With DD-RSH-CAM, we obtain for an Y atom occupying a Ca lattice site (Y_{Ca}) in fluorite calcium fluoride a distance from the Y atom to its nearest neighbour, F (charge +1) of 2.25 Å, a displacement of the Y atom from the lattice site (charge +1) of 0.00 Å, a distance from the Y atom to its nearest neighbour, F (charge 0) of 2.29 Å, a displacement of the Y atom from the lattice site (charge 0) of 0.17 Å, a distance from the Y atom to its nearest neighbour, F (charge -1) of 2.27 Å and a displacement of the Y atom from the lattice site (charge -1) of 0.27 Å.